Calculated properties

GdOF (R3̄m) / r2SCAN meta-GGA / V/N 13.8 A^3/atom
Pt₂Si(100) (Fm3̄m) / DFT (PBE) / surface energy σ 1.30 J m-2
CoSbS (P2₁/c) / r2SCAN+rVV10 / net magnetic moment μ 0.00 μB per atom
ThHfAsTe₂ (Cmcm) / r2SCAN meta-GGA / density 8.87 g cm⁻³ / energy relative to competing phases 161 meV per atom / E_coh per atom 5.09 eV per atom / electronic DOS g(EF) 0.36 per eV per atom
layer of silicon 34 nm thick, doped with 4×10²⁰ cm⁻³ phosphorus on a substrate with 5×10¹⁸ cm⁻³ boron and held at 1250 °C for 0.001 s with the interstitial concentration scaled by a factor of 3 / VASP (r2SCAN) with the Fermi model / dopant drive-in 11.6 nm / sheet resistance Rsq 138 Ω/sq / junction steepness 1.57 nm/decade / electrically active impurity concentration at the surface 30.5 10¹⁹ cm⁻³
⅔ F + ⅓ OH on the Si face of 3C-SiC(111) / VASP (PBE) (remark: counted from the hydrogen-terminated face) / additional surface stress -0.120 N/m
Pd₄P(010) (Cmmm) / r2SCAN meta-GGA / surface energy σ 1.36 J m-2
CsPd₂Pb₃(101̄1) (P6̄m2) / r2SCAN+rVV10 / surface energy σ 0.40 J m-2